crystal; symmetry; functional; volume [A^3/atom]
monoclinic Cd2Sn2AsP3; C2; HSE06; 26.2